At the SevenNet-0+D3(BJ) (machine-learned potential) level, HfTi2SiO8 [C2/m] shows a formation energy from the elements of -3.09 eV atom⁻¹.